Within harmonic transition-state theory on RPBE//rev-vdW-DF2, the reaction CH3C(CH)OH* → CH3C(CH)O* + H* on Al-terminated RuAl(100) is found to have a log10 of the forward rate constant in s⁻¹ (200 °C) of 9.1, a log10 of the forward rate constant in s⁻¹ (300 °C) of 9.7, a log10 of the forward rate constant in s⁻¹ (400 °C) of 10.1 and a log10 of the backward rate constant in s⁻¹ (300 °C, per site at unit coverages) of 0.3. the reaction (CH3)3CNH2* → CH3C(CH2)(CH3)NH2* + H* on Ni(111) was studied in harmonic transition-state theory on rev-vdW-DF2 (remark: this method missed its lab check on barriers), where its log10 of the forward rate constant in s⁻¹ (200 °C) equals 5.6, its log10 of the forward rate constant in s⁻¹ (300 °C) equals 6.7, its log10 of the forward rate constant in s⁻¹ (400 °C) equals 7.6, its log10 of the backward rate constant in s⁻¹ (300 °C, per site at unit coverages) equals 7.8 and its log10 of the reaction probability per collision from the gas (300 °C) equals -0.4. Within harmonic transition-state theory on r²SCAN+rVV10//rev-vdW-DF2, the reaction Ru(chd)(CO)3* → Ru(CO)3* + chd* on Ru(10-15) (chd: 1,3-cyclohexadiene) (remark: the same calculation in rev-vdW-DF2 missed its lab check on barriers; it probably has a faster way to split; DFT didn't follow the whole path) is found to have a log10 of the forward rate constant in s⁻¹ (200 °C) of 5.9, a log10 of the forward rate constant in s⁻¹ (300 °C) of 7.3, a log10 of the forward rate constant in s⁻¹ (400 °C) of 8.2, a log10 of the backward rate constant in s⁻¹ (300 °C, per site at unit coverages) of -10.8 and a log10 of the reaction probability per collision from the gas (300 °C) of 0.0. the reaction CH2CHC(O)CHCHC* + O* → CH2CHC(O)CHCC* + OH* on Rh(211) was studied in harmonic transition-state theory on optB88-vdW//rev-vdW-DF2 (remark: the same calculation in rev-vdW-DF2 missed its lab check on barriers), where its log10 of the forward rate constant in s⁻¹ (200 °C, per site at unit coverages) equals -0.3, its log10 of the forward rate constant in s⁻¹ (300 °C, per site at unit coverages) equals 2.1, its log10 of the forward rate constant in s⁻¹ (400 °C, per site at unit coverages) equals 3.7 and its log10 of the backward rate constant in s⁻¹ (300 °C, per site at unit coverages) equals 2.1. Al(Me-amd)(CH3)2(ads) → Al(CH3)2(ads) + Me-amd(ads) on CoAl(110) (Al/Co-terminated) (Me-amd: N,N'-dimethylacetamidinate) was studied in harmonic transition-state theory on rev-vdW-DF2 (remark: this method missed its lab check on barriers; a bond is so stretched that an adsorbate may be little more than its pieces; the barrier may be far too high, as the path may not begin at the reactant's lowest pose), where its log10 of the forward rate constant in s⁻¹ (200 °C) equals 6.2, its log10 of the forward rate constant in s⁻¹ (300 °C) equals 7.2 and its log10 of the forward rate constant in s⁻¹ (400 °C) equals 7.8. Within harmonic transition-state theory on RPBE//rev-vdW-DF2, decomposition of adsorbed CCN to adsorbed CN and adsorbed atomic carbon on Si-terminated CoSi2(111) is found to have a log10 of the forward rate constant in s⁻¹ (200 °C) of -1.7, a log10 of the forward rate constant in s⁻¹ (300 °C) of 0.9 and a log10 of the forward rate constant in s⁻¹ (400 °C) of 2.7. the decomposition of surface-bound CH3CN to surface-bound CH2CN and hydrogen adatom on Co(0001) was studied in harmonic transition-state theory on rev-vdW-DF2 (remark: this method missed its lab check on barriers), where its log10 of the forward rate constant in s⁻¹ (200 °C) equals 5.1, its log10 of the forward rate constant in s⁻¹ (300 °C) equals 6.4, its log10 of the forward rate constant in s⁻¹ (400 °C) equals 7.4, its log10 of the backward rate constant in s⁻¹ (300 °C, per site at unit coverages) equals 8.6 and its log10 of the reaction probability per collision from the gas (300 °C) equals 0.0. SiHI(ads) → SiI(ads) + H(ads) on Si-terminated TaSi2(10-12) was studied in harmonic transition-state theory on rev-vdW-DF2 (remark: this method missed its lab check on barriers), where its log10 of the forward rate constant in s⁻¹ (200 °C) equals 13.0, its log10 of the forward rate constant in s⁻¹ (300 °C) equals 13.1, its log10 of the forward rate constant in s⁻¹ (400 °C) equals 13.1 and its log10 of the backward rate constant in s⁻¹ (300 °C, per site at unit coverages) equals 10.6. PtCl(CO)* -> Pt(CO)* + Cl* on PtSi(011) with Si termination, in the b < a < c setting was studied in harmonic transition-state theory on RPBE//rev-vdW-DF2, where its log10 of the forward rate constant in s⁻¹ (200 °C) equals 11.8, its log10 of the forward rate constant in s⁻¹ (300 °C) equals 11.8, its log10 of the forward rate constant in s⁻¹ (400 °C) equals 11.9 and its log10 of the backward rate constant in s⁻¹ (300 °C, per site at unit coverages) equals 4.8. Within harmonic transition-state theory on r²SCAN+rVV10//rev-vdW-DF2, the decomposition of MoNI3* to MoI3* + N* on the Mo/N-terminated (001) surface of β-Mo2N (remark: the same calculation in rev-vdW-DF2 missed its lab check on barriers; the program warned about an electronic state; the barrier may be far too high, as the path may not begin at the reactant's lowest pose; only an estimate, as no saddle converged) is found to have a log10 of the forward rate constant in s⁻¹ (200 °C) of 1.3, a log10 of the forward rate constant in s⁻¹ (300 °C) of 3.3 and a log10 of the forward rate constant in s⁻¹ (400 °C) of 4.7. Within harmonic transition-state theory on RPBE//rev-vdW-DF2, Al(CH3)2(a) + MoO2Cl2(a) → Al(CH3)2Cl(a) + MoO2Cl(a) on a Mo(321) surface (remark: the barrier may be too low, as DFT didn't follow the whole path; a much lower path may exist) is found to have a log10 of the forward rate constant in s⁻¹ (200 °C, per site at unit coverages) of -5.8, a log10 of the forward rate constant in s⁻¹ (300 °C, per site at unit coverages) of -2.5, a log10 of the forward rate constant in s⁻¹ (400 °C, per site at unit coverages) of -0.2 and a log10 of the backward rate constant in s⁻¹ (300 °C, per site at unit coverages) of 0.4. CH3C* dissociation to CH2C* + H* on the (110) face of the γ phase of TiAl, Al-terminated was studied in harmonic transition-state theory on r²SCAN+rVV10//rev-vdW-DF2 (remark: the same calculation in rev-vdW-DF2 missed its lab check on barriers; the slab's lower magnetic state isn't used), where its log10 of the forward rate constant in s⁻¹ (200 °C) equals 3.7, its log10 of the forward rate constant in s⁻¹ (300 °C) equals 5.2, its log10 of the forward rate constant in s⁻¹ (400 °C) equals 6.2 and its log10 of the backward rate constant in s⁻¹ (300 °C, per site at unit coverages) equals 5.0. the Al(CH3)Cl2* fragmentation step giving AlCl2* + CH3* on a θ-CuAl2(001) slab terminated by Al was studied in harmonic transition-state theory on r²SCAN+rVV10//rev-vdW-DF2 (remark: the same calculation in rev-vdW-DF2 missed its lab check on barriers), where its log10 of the forward rate constant in s⁻¹ (200 °C) equals 6.3, its log10 of the forward rate constant in s⁻¹ (300 °C) equals 7.4, its log10 of the forward rate constant in s⁻¹ (400 °C) equals 8.1, its log10 of the backward rate constant in s⁻¹ (300 °C, per site at unit coverages) equals 8.7 and its log10 of the reaction probability per collision from the gas (300 °C) equals 0.0. Within harmonic transition-state theory on RPBE//rev-vdW-DF2, Ir(111): cyclo[C(CHC)CCHCHCH]* → cyclo[C(CHC)CCCHCH]* + H* is found to have a log10 of the forward rate constant in s⁻¹ (200 °C) of 6.3, a log10 of the forward rate constant in s⁻¹ (300 °C) of 7.8, a log10 of the forward rate constant in s⁻¹ (400 °C) of 8.8 and a log10 of the backward rate constant in s⁻¹ (300 °C, per site at unit coverages) of 6.3. Within harmonic transition-state theory on optB88-vdW//rev-vdW-DF2, the surface reaction cyclo[CH(SiCl2)CHCHCHCH](ads) → cyclo[CH(SiCl)CHCHCHCH](ads) + Cl(ads) on ScSi(010) with Sc/Si termination (cell with c < a < b) (remark: the same calculation in rev-vdW-DF2 missed its lab check on barriers; the program warned about an electronic state; the saddle is mainly another motion than the bond's breaking; further bonds break past the saddle) is found to have a log10 of the forward rate constant in s⁻¹ (200 °C) of 7.8, a log10 of the forward rate constant in s⁻¹ (300 °C) of 8.7, a log10 of the forward rate constant in s⁻¹ (400 °C) of 9.2 and a log10 of the backward rate constant in s⁻¹ (300 °C, per site at unit coverages) of 10.4. Within harmonic transition-state theory on optB88-vdW//rev-vdW-DF2, the reaction cyclo[CH(SiH)CHCHCHCH]* → (Cp)* + SiH* on Ni/Si-terminated NiSi(010) (axes b < a < c) (remark: the same calculation in rev-vdW-DF2 missed its lab check on barriers) is found to have a log10 of the forward rate constant in s⁻¹ (200 °C) of 6.8, a log10 of the forward rate constant in s⁻¹ (300 °C) of 8.0, a log10 of the forward rate constant in s⁻¹ (400 °C) of 8.9 and a log10 of the backward rate constant in s⁻¹ (300 °C, per site at unit coverages) of 6.1. the bond-breaking step that turns adsorbed CHOH into adsorbed COH plus hydrogen adatom on Al/Ni-terminated NiAl(110) was studied in harmonic transition-state theory on RPBE//rev-vdW-DF2, where its log10 of the forward rate constant in s⁻¹ (200 °C) equals 8.1, its log10 of the forward rate constant in s⁻¹ (300 °C) equals 9.1, its log10 of the forward rate constant in s⁻¹ (400 °C) equals 9.9 and its log10 of the backward rate constant in s⁻¹ (300 °C, per site at unit coverages) equals 6.5. Within harmonic transition-state theory on optB88-vdW//rev-vdW-DF2, the decomposition of adsorbed CH3CH2CH2CH to adsorbed CH3CH2CH2C and adsorbed H on silicon-terminated TiSi(210) (indexed with b < c < a) (remark: the same calculation in rev-vdW-DF2 missed its lab check on barriers) is found to have a log10 of the forward rate constant in s⁻¹ (200 °C) of 4.3, a log10 of the forward rate constant in s⁻¹ (300 °C) of 5.9, a log10 of the forward rate constant in s⁻¹ (400 °C) of 7.0 and a log10 of the backward rate constant in s⁻¹ (300 °C, per site at unit coverages) of 8.5. Within harmonic transition-state theory on r²SCAN+rVV10//rev-vdW-DF2, the fragmentation of surface-bound AlCp(N(CH3)2)2 into Al(N(CH3)2)2 and cyclopentadienyl adsorbates on the aluminum/rhodium-terminated (110) facet of RhAl (remark: the same calculation in rev-vdW-DF2 missed its lab check on barriers; an earlier saddle may be higher) is found to have a log10 of the forward rate constant in s⁻¹ (200 °C) of 12.8, a log10 of the forward rate constant in s⁻¹ (300 °C) of 13.1, a log10 of the forward rate constant in s⁻¹ (400 °C) of 13.1, a log10 of the backward rate constant in s⁻¹ (300 °C, per site at unit coverages) of 8.0 and a log10 of the reaction probability per collision from the gas (300 °C) of 0.0. SiO* decomposition to O* and Si* over the silicon-terminated (111) facet of C54 TiSi2 was studied in harmonic transition-state theory on RPBE//rev-vdW-DF2, where its log10 of the forward rate constant in s⁻¹ (200 °C) equals 8.8, its log10 of the forward rate constant in s⁻¹ (300 °C) equals 9.5, its log10 of the forward rate constant in s⁻¹ (400 °C) equals 10.1 and its log10 of the reaction probability per collision from the gas (300 °C) equals 0.0. Within harmonic transition-state theory on r²SCAN+rVV10//rev-vdW-DF2, the surface reaction Al(CH3CH(CH2)CH3)(acac)(ads) → Al(CH3CH(CH2)CH3)(ads) + acac(ads) on Al3Sc(111) with Al/Sc termination (acac: acetylacetonate) (remark: the same calculation in rev-vdW-DF2 missed its lab check on barriers; DFT didn't follow the whole path) is found to have a log10 of the forward rate constant in s⁻¹ (200 °C) of 6.9, a log10 of the forward rate constant in s⁻¹ (300 °C) of 7.9, a log10 of the forward rate constant in s⁻¹ (400 °C) of 8.7 and a log10 of the backward rate constant in s⁻¹ (300 °C, per site at unit coverages) of 7.7. HCN_ad → CH_ad + N_ad on TaN(10-11) (ε phase, N termination) was studied in harmonic transition-state theory on RPBE//rev-vdW-DF2 (remark: the barrier may be too low, as DFT didn't follow the whole path), where its log10 of the forward rate constant in s⁻¹ (200 °C) equals -7.8, its log10 of the forward rate constant in s⁻¹ (300 °C) equals -4.1, its log10 of the forward rate constant in s⁻¹ (400 °C) equals -1.5, its log10 of the backward rate constant in s⁻¹ (300 °C, per site at unit coverages) equals -10.5 and its log10 of the reaction probability per collision from the gas (300 °C) equals -0.5. Within harmonic transition-state theory on rev-vdW-DF2, the reaction TiCpCl3* + Al(CH3)3* → Al(CH3)3Cl* + TiCpCl2* on Al-terminated Al3Ti(110) (remark: this method missed its lab check on barriers; only an estimate, as no saddle converged) is found to have a log10 of the forward rate constant in s⁻¹ (200 °C, per site at unit coverages) of 5.9, a log10 of the forward rate constant in s⁻¹ (300 °C, per site at unit coverages) of 7.1, a log10 of the forward rate constant in s⁻¹ (400 °C, per site at unit coverages) of 7.9 and a log10 of the backward rate constant in s⁻¹ (300 °C, per site at unit coverages) of 2.0. the bond-breaking step that turns adsorbed Ti(NH2)Cl3 into adsorbed Ti(NH2)Cl2 plus chlorine adatom on N/Ti-terminated TiN(100) was studied in harmonic transition-state theory on rev-vdW-DF2 (remark: this method missed its lab check on barriers), where its log10 of the forward rate constant in s⁻¹ (200 °C) equals 1.0, its log10 of the forward rate constant in s⁻¹ (300 °C) equals 3.2, its log10 of the forward rate constant in s⁻¹ (400 °C) equals 4.7 and its log10 of the backward rate constant in s⁻¹ (300 °C, per site at unit coverages) equals 10.9.